Simulation summary

At the GGA-PBEsol level, CuZn3 (I4/mmm) shows a phonon-limited basal-plane resistivity at 300 K of 3.976 μΩ cm, a 300 K lattice-scattering resistivity along c of 4.314 μΩ cm, an electron-phonon coupling constant λ of 0.273 and a mean free path le of conduction electrons at 300 K of 22.48 nm.
At the SevenNet-l3i5 (machine-learned potential) level, Ta5W (P-3m1) (remark: without LO-TO splitting) shows a highest optical phonon frequency at Γ of 181 1/cm.